hexagonal BaSe [P6_3/mmc, hexagonal]
functional: PET-OMAD-S (machine-learned potential)
elastic stiffness coefficient c44: 21.20 GPa
Poisson's ratio (Hill): 0.296
longitudinal sound velocity vl (polycrystalline): 3.415 km/s
transverse acoustic velocity vT in polycrystalline form: 1.838 km/s
θD from elastic constants: 187.0 K

trigonal BaPbTeO6 [P312, trigonal]
functional: MACE-MPA-0 (machine-learned potential)
elastic stiffness coefficient c44: 25.03 GPa
Poisson's ratio (Hill): 0.317
longitudinal sound velocity vl (polycrystalline): 4.373 km/s
transverse acoustic velocity vT in polycrystalline form: 2.263 km/s
θD from elastic constants: 290.8 K

tetragonal Na2InAlS4 [I-4, tetragonal]
functional: PET-OMat-S (machine-learned potential)
elastic stiffness coefficient c44: 20.04 GPa
Poisson's ratio (Hill): 0.333
longitudinal sound velocity vl (polycrystalline): 4.367 km/s
transverse acoustic velocity vT in polycrystalline form: 2.185 km/s
θD from elastic constants: 248.6 K

tetragonal Ti2Mo5 [I4/mmm, tetragonal]
functional: SevenNet-l3i5 (machine-learned potential)
elastic stiffness coefficient c44: 34.91 GPa
Poisson's ratio (Hill): 0.407
longitudinal sound velocity vl (polycrystalline): 5.466 km/s
transverse acoustic velocity vT in polycrystalline form: 2.166 km/s
θD from elastic constants: 290.5 K

tetragonal RuFe2AlC [P4/mmm, tetragonal]
functional: MACE-MPA-0 (machine-learned potential)
elastic stiffness coefficient c44: 90.36 GPa
Poisson's ratio (Hill): 0.257
longitudinal sound velocity vl (polycrystalline): 6.644 km/s
transverse acoustic velocity vT in polycrystalline form: 3.800 km/s
θD from elastic constants: 558.1 K

In2GeTe [I-42d]
functional: PET-OMat-S (machine-learned potential)
elastic stiffness coefficient c44: 25.02 GPa
Poisson's ratio (Hill): 0.271
longitudinal sound velocity vl (polycrystalline): 3.369 km/s
transverse acoustic velocity vT in polycrystalline form: 1.887 km/s
θD from elastic constants: 192.7 K

rhombohedral Na3InCl6 [R-3, rhombohedral]
functional: PET-OMAD-S+D3(BJ) (machine-learned potential)
elastic stiffness coefficient c44: 13.09 GPa
Poisson's ratio (Hill): 0.322
longitudinal sound velocity vl (polycrystalline): 3.833 km/s
transverse acoustic velocity vT in polycrystalline form: 1.962 km/s
θD from elastic constants: 226.8 K

rhombohedral GaAl6P6Sb [R3m, rhombohedral]
functional: PET-OMAD-S (machine-learned potential)
elastic stiffness coefficient c44: 33.76 GPa
Poisson's ratio (Hill): 0.289
Vickers hardness (empirical model): 5.656 GPa
longitudinal sound velocity vl (polycrystalline): 6.511 km/s
transverse acoustic velocity vT in polycrystalline form: 3.545 km/s
θD from elastic constants: 423.7 K